InFe2Nb (space group Fm-3m), (110) in-plane biaxial strain of +2% by DFT (PBEsol) → softest optical mode frequency at q = 0 (negative if unstable) 172.6 cm^-1
TiCuZn (space group P4mm) by DFT (PBEsol) → softest optical mode frequency at q = 0 (negative if unstable) 94.54 cm^-1, ρph(300 K) in the ab plane 21.15 μΩ·cm, phonon-limited electrical resistivity ρc at 300 K 34.50 μΩ·cm, electron-phonon coupling parameter 0.614, average distance an electron travels between collisions at 300 K 3.664 nm
Ir2SrP2 (space group P3_221) by DFT (PBEsol) → softest optical mode frequency at q = 0 (negative if unstable) 95.71 cm^-1
RuZr2Si2 (space group P4/mbm) by PET-OMat-S (machine-learned potential) → softest optical mode frequency at q = 0 (negative if unstable) 81.87 cm^-1
ordered ZnGeP1.5Sb0.5 (space group C2), under uniaxial strain of -3.6% in the [010] direction by HSE06 hybrid DFT → softest optical mode frequency at q = 0 (negative if unstable) 80.98 cm^-1
ordered GeSe0.5Te0.5 (space group R-3m) by DFT (PBEsol) → softest optical mode frequency at q = 0 (negative if unstable) -81.94 cm^-1
ZrAgGa2 (space group P4/mmm), +3% biaxial strain in the (001) plane, other dimensions held by DFT (PBEsol) → softest optical mode frequency at q = 0 (negative if unstable) 85.99 cm^-1
Au5Ti (space group Cmmm), at 15 GPa by DFT (PBEsol) → softest optical mode frequency at q = 0 (negative if unstable) 75.21 cm^-1
Hg3CdBeS5 (space group R3m) by DFT (PBEsol) → softest optical mode frequency at q = 0 (negative if unstable) 19.39 cm^-1
ordered Sr0.75Ca0.25Cl2 (space group I4/mmm) by HSE06 hybrid DFT → softest optical mode frequency at q = 0 (negative if unstable) 24.75 cm^-1
orthorhombic cesium lead bromide (space group Pnma) by r2SCAN meta-GGA → softest optical mode frequency at q = 0 (negative if unstable) 19.14 cm^-1
ZrMnCoGe (space group F-43m), -1.5% biaxial strain in the (001) plane by SevenNet-0 (machine-learned potential) → softest optical mode frequency at q = 0 (negative if unstable) 81.93 cm^-1